According to r2SCAN, In₆P₂SbAs₃ (space group Pm) has a mean distance from As to its 4 nearest neighbours of 2.645 Å and a mean distance from Sb to its 4 nearest neighbours of 2.784 Å.
At the r2SCAN level, In3Al3AsP5 (space group Cm) shows a mean distance from As to its 4 nearest neighbours of 2.502 Å and a mean distance from P to its 4 nearest neighbours of 2.473 Å.